DFT results

- α-cristobalite SiO2(101) with 4.9 NH2/nm², reaction N-H* + SiMe3(NMe2) → N-SiMe3* + HNMe2 (first ligand exchange), periodic surface cell, 1.63 nm²: RPBE//r2SCAN+rVV10 (remark: not checked against measurements; the surface is metastable, as it has a lower form) binding energy before reaction (negative if bound) 0.25 eV, reaction energy from separated reactants to separated products -0.11 eV, energy of reaction from isolated reactants to adsorbed products, before any product desorbs 0.14 eV, energy of desorption of the gaseous product -0.25 eV
- amorphous multicomponent oxide with In, Ga and Zn cations in a mole ratio of 1:2:1, Zn atom (bonded to 4 O; 3.40 Å from the defect) at an O vacancy (charge +2; the missing O was bonded to 3 Ga; nearest metals Ga at 2.5 Å, Ga at 2.7 Å, Ga at 3.3 Å, Zn at 3.3 Å and Zn at 3.4 Å): HSE06 on r2SCAN geometries (remark: such values missed their lab check; a learned potential made the glass; includes a lasting rearrangement of the glass) zinc-67 quadrupolar coupling C_Q -32.4 MHz
- bare Mo(110), reaction SiH2(NEt2)2 → SiH(NEt2)2* + H* (SiH2(NEt2)2 = bis(diethylamino)silane) at a full inhibitor layer of aniline (bound by aniline → C6H6N* + ½ H2; 2.6 per nm²), less one molecule per cell,, 1.54 nm² cell, gas at 10 Pa: transition-state theory on optB88-vdW//r2SCAN+rVV10 (remark: not checked against measurements; with estimated vibrations) activation energy of the reaction from the adsorbed state, from the local Arrhenius slope at 250 °C 0.22 eV, log10 of the rate constant from the adsorbed state in s⁻¹ at 250 °C 11.0, log10(k_rev/s⁻¹) at 250 °C 10.2, base-10 logarithm of the reactive sticking coefficient, 250 °C 0.0
- interstitial H at the Σ5 (310)[001] symmetric tilt grain boundary in θ-CuAl2, one segregated atom for every 0.91 nm² of boundary: r²SCAN (remark: not checked against measurements) Rice-Wang change in work of separation per solute atom, solute left in its as-cleaved position (negative if embrittling) -0.61 eV, work of separation with solute minus that without, per area (solute not moved to another surface site after cleavage) -0.11 J/m^2, free-surface segregation energy of an interstitial solute in bulk CuAl2, solute at its post-cleavage position without relocation (negative if favourable) -0.58 eV